We ran r²SCAN on HSE06 geometries on a defect pair of magnesium incorporated on the indium sublattice and zirconium incorporated on the indium sublattice (Mg(In)–Zr(In)) in bixbyite indium(III) oxide (charge +1, spin 1/2, on the In site with 6 O at a mean 2.18 Å and the In site with 6 O at a mean 2.19 Å, about C1 symmetry, nucleus: In with 6 O at 2.12 to 2.32 Å, 4.82 Å from the atom with the most spin) and found that its CQ(¹¹⁵In) is -89.7 MHz and its N↑ − N↓ in the atom's Voronoi cell is 0.000 electrons.

When indium incorporated on the zirconium sublattice (In(Zr)) in baddeleyite (zirconium dioxide) (charge +1, spin 1, about C1 symmetry, nucleus: In with 6 O at 2.08 to 2.34 Å, part of the defect, 2.21 Å from the atom with the most spin) is calculated with PBEsol on HSE06 geometries (remark: a lower, rearranged state exists), the CQ(¹¹⁵In) is 128 MHz and the N↑ − N↓ in the atom's Voronoi cell is -0.001 electrons.

When a defect pair of gallium incorporated on the tin sublattice and indium incorporated on the tin sublattice (Ga(Sn)–In(Sn)) in rutile stannic oxide (charge -1, spin 1/2, about Cs symmetry, nucleus: In with 6 O at 2.11 to 2.28 Å, part of the defect, 2.28 Å from the atom with the most spin) is calculated with DD-PBE0 on HSE06 geometries, the CQ(¹¹⁵In) is 157 MHz and the N↑ − N↓ in the atom's Voronoi cell is -0.004 electrons.